Calculated properties

compound & system & theory & effective coordination number of praseodymium & average length of bonds to Pr [Å] & effective coordination number of hafnium & average length of bonds to Hf [Å] & effective coordination number of zirconium & average length of bonds to Zr [Å] \\
\hline
antipolar Pbca-Hf0.5Zr0.5O2 with 6.25% of the host cations replaced by praseodymium and 1.56% of the oxygen sites left vacant to compensate & 0 GPa, Hf15Zr15Pr2O63 quasirandom supercell, single configuration & r²SCAN+rVV10 & 6.5 & 2.358 & 6.8 & 2.134 & 6.7 & 2.146 \\